Computed values

## grain boundary diffusion of H in bcc Mo along the Σ5(310)[001] symmetric tilt boundary
PBEsol results
remark: the same calculation in r2SCAN missed its lab check
ΔE_sub of H relative to the most stable H state there: 1.88 eV
interstitial hydrogen energy relative to the most stable hydrogen state there: 0.00 eV

## H diffusion along the coincidence interface of Ru(0001) with O-terminated α-quartz SiO2(0001), 13:4 surface unit cells, twist angle 13.9°, in-plane strain in SiO2 of -0.9% and -0.9%
RPBE results
remark: the same calculation in r2SCAN missed its lab check; an idealized interface
ΔE_sub of H relative to the most stable H state there: 1.16 eV

## H diffusion along the symmetric tilt grain boundary of hcp Ru with boundary plane (20-21) and tilt axis [1-210]
PBEsol results
remark: the same calculation in r2SCAN missed its lab check
ΔE_sub of H relative to the most stable H state there: 1.75 eV
interstitial hydrogen energy relative to the most stable hydrogen state there: 0.00 eV